Simulation summary

[DFT-PBEsol] K2CuNiF6 [I4/mmm, No. 139], Sr atom occupying a K lattice site (SrK), sublattice concentration 1/6: substitutional energy = -2.86 eV
[WC] Ag2MnGeS4 [I-4, No. 82], neutral interstitial Cu atom (Cu_i), 32 atoms per supercell, pure elements as reference (remark: doubtful: it includes the strain energy of another functional's geometry): energy of formation = 1.05 eV